When the lithium barium plutonium oxide LiBaPuO₅ in C2/c, no. 15 is calculated with r2SCAN+U, the largest magnetic moment from the spin density integrated over an atomic sphere is 1.15 Bohr magnetons, the avg. spin splitting (VBM − 1 eV to VBM) is 0.027 eV, the mean spin splitting ⟨ΔEs⟩ of the empty bands (lowest 1 eV) is 0.012 eV and the energy of the most stable non-altermagnetic spin configuration with respect to the most stable altermagnetic one is -0.1 meV per magnetic atom. We ran r²SCAN on NbRhPd₂ intermetallic in I4/mmm, no. 139 and found that its resistivity–mean free path product along the worst axis is 21.5 ×10⁻¹⁶ Ω m². When sodium hexanitrorhodate(III) in R3̄m, no. 166 is calculated with r2SCAN+SOC, the valence-band spin splitting is 0.00 meV, the α (VB spin splitting) is 0.00 eV Å, the conduction band spin-splitting energy is 0.00 meV and the linear spin-splitting coefficient of the conduction band is 0.00 eV Å. We ran r²SCAN on the strontium copper arsenide SrCu₄As₃ in P4/mmm, no. 123 and found that its unscreened free-electron (Drude) plasma energy is 3.84 eV, its lowest plasmon frequency is 15.11 eV, its solar absorptivity of the opaque material is 53 %, its daylight transmittance of a 10 nm film is 31 %, its spectral width of the hyperbolic regime is 0.00 eV and its mean imaginary dielectric constant ε₂ due to interband transitions at wavelengths of 800 to 2500 nm is 16.